Computed values

formula; system; functional; remark; result
dried a-SiO2 slab with a free OH coverage of 1.4 nm⁻² and strained Si exposed at the surface; "C atom (in C7H5CoO2; bonded to O and Co, and to O of the surface) of reacted CoCp(CO)2 (inserted into a surface Si-O bond), adsorbed at a surface density of 0.69 × 10¹⁴ per cm²"; PBEsol ΔSCF on r²SCAN+rVV10 geometries; "its lab check passed, but had no case like this; one small patch, and a learned potential made the glass; the surface is metastable, as it has a lower form; other products may be lower"; C 1s core ionization energy (relative to the vacuum level of the surface with no adsorbate, calibrated using one experimental peak) 293.58 eV
Ru(0001)-p(2×2)-O (θ = 1/4, hcp sites); "C atom (bonded to H, 2 C and Co; one of 9 alike) of intact adsorbed CoCp2, adsorbed at a surface density of 0.99 × 10¹⁴ per cm²"; RPBE ΔSCF on r²SCAN+rVV10 geometries; "its lab check passed, but had no case like this; the hole is probably overscreened in this small cell"; C 1s BE (vs. EF, one-point calibration to experiment) 285.29 eV